Simulation summary

formula; system; functional; remark; final-state term of ΔEB(Al 2p3/2) relative to the substrate peak [eV]
AlN(0001) with its top Al layer fully capped by NH2 and NH3 in a 3:1 ratio; "surface Al atom (bonded to 3 N, and to F of the adsorbate; 1.9 Å below the adsorbate-free surface's top heavy atom) beside reacted HF (split into F (on Al) and H (on N)), θ = 1.00 nm⁻²"; r²SCAN ΔSCF on r²SCAN+rVV10 geometries; "its lab check passed, but had no case like this; the slab has an unscreened polarization field; other products may be lower"; 0.32